Calculated properties

At the PET-OMAD-S (machine-learned potential) level, In2SbSe (P4/mmm) shows a formation enthalpy of -0.25 eV/atom.
According to rMS-RPBEl, ordered CsLaS0.5Se1.5 (P3m1, #156) has a formation enthalpy of -1.83 eV/atom.
According to r²SCAN+D4, MgAsSe2Br (C2/m, #12) (remark: doubtful: it includes the strain energy of another functional's geometry) has a formation enthalpy of -0.91 eV/atom.
At the HSE06 level, MgScIrPt (F-43m, #216) (remark: doubtful: it includes the strain energy of another functional's geometry) shows a formation enthalpy of -1.05 eV/atom.
Measurements on BiAsO4 (phase not stated) find a formation enthalpy of -795.21 kJ/mol (298.15 K). According to r²SCAN+D3(BJ), BiAsO4 (Pbcn, #60) has a formation enthalpy of -1.45 eV/atom.
According to HSE06, BaSrHf3Se8 (Cm, #8) has a formation enthalpy of -1.73 eV/atom.
According to SevenNet-l3i5 (machine-learned potential), Ti2SiN (R3m, #160) has a formation enthalpy of -1.24 eV/atom.
At the HSE06+D3(BJ) level, CoAsO4 (C2/m, #12) shows a formation enthalpy of -1.25 eV/atom.